DFT results

crystal & case & functional & remark & result \\
\hline
amorphous WO3 with 4.1 OH per nm² (a model of tungsten's native oxide) & reaction O-H* + MoOCl4 → O-MoCl4(OH)*, 1.46 nm² cell, gas at 10 Pa & transition-state theory on optB88-vdW//r2SCAN+rVV10 & r2SCAN+rVV10 missed its lab check on sticking probabilities; one patch of a glass that a learned potential made; other bonds change too; the product can fall back, so it assumes a further step that takes 1 s; the saddle may be that of another motion; with estimated vibrations & common logarithm of the net per-site reaction rate in s⁻¹ at 150 °C, competition from other reactions ignored -9.3; common logarithm of the net per-site reaction rate in s⁻¹ at 250 °C, competition from other reactions ignored -10.3; common logarithm of the net per-site reaction rate in s⁻¹ at 350 °C, competition from other reactions ignored -10.9; common logarithm of the net per-site reaction rate in s⁻¹ at 450 °C, competition from other reactions ignored -11.4 \\
F-terminated Si(100)-(2×1) (one F per dimer atom) & etch step (*Si)2(*SiF)Si• + CF3I(g) → (*Si)2(*SiF)SiI + CF3(g) (the dangling bond taking I from CF3I), simulation box with 1.18 nm² in-plane area & RPBE//r2SCAN+rVV10 & not checked against measurements & overall reaction energy (isolated reactants to isolated products) -0.34 eV; ΔE (separated reactants → adsorbed products) -0.26 eV; desorption energy E_des of the volatile product -0.07 eV \\